DFT results

Calculations on rhombohedral Mg2TeI2 (0001) (space group R-3m, no. 166) with r2SCAN+rVV10 yield a surface energy of 0.11 J/m². Calculations on monoclinic In4Te3S2 (space group C2/m, no. 12) with r2SCAN+rVV10 yield a shear modulus of 23 GPa and a Young's modulus of 60 GPa. With r2SCAN, we obtain for tetragonal Ba2HfTiO6 (space group P4/mmm, no. 123) a shear modulus of 113 GPa and a Young's modulus of 280 GPa. Calculations on monoclinic CaLaMnNbO6 (space group P21, no. 4) (temperature: 300) with Boltzmann equation in r2SCAN+U (remark: without scattering by spins) yield a mean lattice thermal conductivity at 300 K by the Boltzmann equation in r2SCAN+U of 2.48 W/(m K), a lattice thermal conductivity in r2SCAN+U at 300 K in the worst direction of 2.36 W/(m K) and a ratio of the best direction's lattice thermal conductivity to the worst's at 300 K by the Boltzmann equation in r2SCAN+U of 1.13.